When ZnCdO2 (P4/mmm) is calculated with DFT-PBE, the bulk modulus is 141 GPa. We ran DFT-PBE on the (010) surface of M'-YTaO4 (P2/c) (5.5 Å film) and found that its CBM depth below vacuum is 2.93 eV.